DFT results

| Crystal | Symmetry | System | Functional | Remark | Defect formation energy [eV] |
|---|---|---|---|---|---|
| tetragonal MgScNO | P4/mmm, No. 123 | neutral V_O, 32-atom simulation cell, with respect to the elemental phases | mBEEF | - | 6.91 |
| triclinic AlBAs2 | P1, No. 1 | neutral Al_B (site 1 of 3), 24-atom simulation cell, with respect to the elemental phases | DFT-LDA | doubtful: it includes the strain energy of another functional's geometry | -0.99 |
| PtPd | P-6m2 | neutral Pd-on-Pt antisite, 36-atom cell, Pt-rich | PET-OMAD-S (machine-learned potential) | - | 0.03 |
| tetragonal Cs2Cd2AsBi | P4mm, No. 99 | neutral V_As, 24-atom simulation cell, with respect to the elemental phases | PET-OMat-S (machine-learned potential) | - | 1.76 |